First-principles data

Within r²SCAN+rVV10, an O atom (in C9H23Al2O2; bonded to C and 2 Al; one of 2 alike) of the adsorbed product of the step O-SiMe3* + [AlMe2(OiPr)]2 → O-Al2Me3(OiPr)2* + SiMe4 (earlier: SiMe3(NMe2) binds at O-H and loses NMe2 as HNMe2) on α-cristobalite SiO2(101) with 4.9 single silanols per nm² (coverage 0.61 per nm²) (remark: the product may have lower forms) is found to have an oxygen–carbon bond length of 1.45 Å, a smallest bonded O–Al distance of 1.82 Å, a maximum O–Al bond length of 1.86 Å and a height h above the top non-H atom of the adsorbate-free slab of 2.1 Å.